First-principles data

Q: What does LAK on r2SCAN geometries give for an O atom (neighbours Ga at 1.93 Å (which has 3 O), In at 2.18 Å (6 O), In at 2.18 Å (5 O), In at 2.23 Å (4 O); 2.77 Å from the defect) at an O vacancy holding one H (charge 0; as H on metal; the missing O was bonded to 2 In and 1 Ga; nearest metals Ga at 2.1 Å, Ga at 2.3 Å, In at 2.5 Å, In at 2.7 Å and In at 3.4 Å) in InGaZnO4 in the amorphous phase (remark: a learned potential made the glass; it may ionize in a larger cell; this form is never the stable one in HSE06)?
A: The s-projected atomic spin population (PAW sphere) is 0.009 electrons and the atomic p spin population (PAW sphere) is 0.040 electrons.